When the (111) surface of Nb2B in I4/mcm is calculated with r²SCAN, the surface energy γ is 3.0 J/m2.

When TbGeBi(001) in Cmcm is calculated with r2SCAN+rVV10 (remark: perhaps lowered by a distortion), the surface energy γ is 0.8 J/m2.

We ran r2SCAN+U on 12R-Rb₂LiFeF₆(112̄0) and found that its surface energy γ is 0.4 J/m2.

When TiSn₁₅H₆₄(101) in P1 is calculated with r2SCAN+rVV10, the surface energy γ is 0.1 J/m2.

When SrGaSbO₅(110) in C2/c is calculated with r²SCAN, the surface energy γ is 1.3 J/m2.

When Pd₂HfGa(101̄2) in P6₃/mmc is calculated with r²SCAN, the surface energy γ is 1.7 J/m2.

When Sc₂AsSe(202̄1) in P6₃/mmc is calculated with r²SCAN, the surface energy γ is 1.0 J/m2.

When Ba₂V₃O₉(211̄) in P2₁ is calculated with r²SCAN (remark: may be polar), the surface energy γ is 0.6 J/m2.

When the (001) surface of YB2C2 in P4/mbm is calculated with r2SCAN+rVV10, the surface energy γ is 2.0 J/m2.

When Al₁₂Pb(321) in I4/mmm is calculated with r²SCAN, the surface energy γ is 0.8 J/m2.

We ran r²SCAN on Hf₃CP(130) in Cmcm and found that its surface energy γ is 1.9 J/m2.

When Lu₄Ti₃O₁₂(001) in P1̄ is calculated with r²SCAN, the surface energy γ is 1.0 J/m2.

We ran r²SCAN on Nb₄Ge₂C(331) in Fd3̄m and found that its surface energy γ is 2.1 J/m2.

When HfNb₂Re(012) in Immm is calculated with r²SCAN, the surface energy γ is 2.8 J/m2.

We ran r²SCAN on Gd₃AlO(111) in Pm3̄m and found that its surface energy γ is 1.1 J/m2.

When Gd₃Pd₂Tl₃(112̄0) in P6̄2m is calculated with r²SCAN, the surface energy γ is 1.0 J/m2.